First-principles data

## ordered BaHf0.5Zr0.5O3 (space group P4/mmm, No. 123), pressurized to 4.5 GPa
vdW-DF results
calculated band gap: 3.43 eV

## ordered Ge0.5Si0.5O2 (space group P2_1, No. 4), +3% (001) biaxial strain, out-of-plane dimension fixed
HSE06@PBE results
calculated band gap: 6.22 eV

## As6GaIn5 (space group P-4m2, No. 115), pressurized to 1 GPa
PBEsol0 results
calculated band gap: 1.16 eV

## CsCl-type AgCd
PW91 results
calculated band gap: 0.00 eV
lab value: band gap = 0 eV (metallic, no gap)

## Mg3ZnO4 (space group Imm2), +1% uniaxial strain along [100]
rSCAN results
calculated band gap: 2.94 eV

## TaNbSe5 (space group I4mm)
PBE results
calculated band gap: 0.00 eV

## NbO5Ta (space group P1, No. 1)
HSE06@PBE results
remark: doubtful: the cell's symmetry or starting geometry may have kept it from a lower structure
calculated band gap: 3.67 eV

## barium aluminum tantalate (Ba2AlTaO6) (space group P4/mmm, No. 123), -2% (100) biaxial strain
HSE06@PBE results
calculated band gap: 2.72 eV

## MgO (space group F-43m), on the lattice of ZnO
PBEsol results
calculated band gap: 3.60 eV
lab value: unstrained MgO (cubic, Fm-3m): band gap = 7.5 eV

## sodium lanthanum titanate (NaLaTi2O6) (space group P4/mmm, No. 123), pressurized to 12 GPa
PBE results
calculated band gap: 2.08 eV

## ordered Na0.5Li0.5TaO3 (space group Cmmm, No. 65)
PW91 results
calculated band gap: 2.33 eV

## ordered W0.5Mo1.5N (space group Cm, No. 8), -4.5% (001) biaxial strain
r2SCAN results
calculated band gap: 0.00 eV